Within r2SCAN meta-GGA, the (100) surface of NbRhIr2 intermetallic in P4/mmm (terminated by half a layer of RhIr over NbIr) is found to have a surface formation energy of 3.2 J m-2.

The (31-4) surface of Ce5C6Br3 in C2/m (terminated by 2 Ce over CeC6Br3) was studied in r2SCAN meta-GGA, where its surface formation energy equals 0.6 J m-2.

The (110) surface of NaCl-type ScBi (terminated by half a layer of ScBi over ScBi) was studied in r²SCAN+rVV10, where its surface formation energy equals 1.0 J m-2.

The (001) surface of tantalum niobium carbide (TaNb4C5) in Immm (terminated by half a layer of TaC over NbC) was studied in r2SCAN meta-GGA, where its surface formation energy equals 2.5 J m-2.

Within r2SCAN meta-GGA, the (100) surface of AlTiN2 in P4/mmm (ending in half a plane of TiN over AlN) is found to have a surface formation energy of 2.5 J m-2.

The (110) surface of strontium aluminum phosphide (Sr3Al2P4) in C2/c (terminated by AlP over Sr) was studied in r2SCAN meta-GGA, where its surface formation energy equals 0.8 J m-2.

The (10-1) surface of niobium tungsten oxide (Nb9WO25) in C2 (terminated by O over Nb, O (out of NbO), half a layer of O, Nb (out of NbO), O, O and O) was studied in r²SCAN+U, where its surface formation energy equals 0.9 J m-2.

The (201) surface of magnesium manganese oxide (Mg4MnO5) in C2/m (terminated by half a layer of Mn over O) was studied in r²SCAN+U, where its surface formation energy equals 1.4 J m-2.

The (10-11) surface of C14 TaCr2 (terminated by half a layer of Cr over 2 Cr) was studied in r2SCAN meta-GGA, where its surface formation energy equals 3.6 J m-2.

The (110) surface of lanthanum scandium fluoride (LaScF6) in Fm-3m (terminated by 2 F over LaScF2) was studied in r2SCAN meta-GGA, where its surface formation energy equals 1.1 J m-2.

The (111) surface of MgCu2-type SrAl2 in Fd-3m (terminated by half a layer of Al over Sr) was studied in r2SCAN meta-GGA, where its surface formation energy equals 0.8 J m-2.

Within r2SCAN meta-GGA, the (100) surface of ErB2C2 in P4/mbm (ending in half a plane of Er over B) is found to have a surface formation energy of 2.4 J m-2.

Within r2SCAN meta-GGA, the (112) surface of CeIr2Ge2 in P4/nmm (ending in IrGe over Ce2Ir2Ge2) is found to have a surface formation energy of 1.4 J m-2.

The (100) surface of body-centered cubic Ba (terminated by Ba over Ba) was studied in r2SCAN meta-GGA, where its surface formation energy equals 0.3 J m-2.

The (110) surface of PrSiP3 in Pna21 (terminated by half a layer of P over SiP, Pr, Pr, P, SiP (out of SiP2) and P) was studied in r2SCAN meta-GGA, where its surface formation energy equals 0.7 J m-2.

The (001) surface of calcium yttrium copper telluride (CaYCuTe3) in P21/m (terminated by 2 Te over Y) was studied in r²SCAN+rVV10, where its surface formation energy equals 0.4 J m-2.

Within r2SCAN meta-GGA, the (010) surface of NaAlO2 in Pna21 (ending in O over NaAl) is found to have a surface formation energy of 1.6 J m-2.

The (001) surface of Ag(AsF6)F in Pnma (terminated by 2 F (out of AsF2) over F, As (out of AsF2) and F) was studied in r2SCAN meta-GGA, where its surface formation energy equals 0.3 J m-2.

The (001) surface of Zn2OS in I-42d (terminated by half a layer of Zn over OS) was studied in r2SCAN meta-GGA, where its surface formation energy equals 1.0 J m-2.

The (100) surface of NbNiB2 in Pnma (ending in half a plane of Ni over Nb) was studied in r2SCAN meta-GGA, where its surface formation energy equals 3.1 J m-2.

Within r2SCAN meta-GGA, the (010) surface of Dy3InS6 in Pnnm (ending in half a plane of In over S) is found to have a surface formation energy of 0.8 J m-2.

Within r²SCAN+rVV10, the (11-20) surface of CdInAsS in R3m (terminated by CdInAsS over CdInAsS) is found to have a surface formation energy of 0.6 J m-2.

The (101) surface of CaAl2O4 in P21/m (ending in AlO over AlO3) was studied in r2SCAN meta-GGA, where its surface formation energy equals 1.2 J m-2.

Within r2SCAN meta-GGA, the (100) surface of Zr2S in Pnnm (ending in half a plane of S over Zr, S, Zr, Zr, Zr, ZrS, Zr, Zr, ZrS, Zr, Zr, Zr, S, Zr and 2 S) is found to have a surface formation energy of 1.3 J m-2.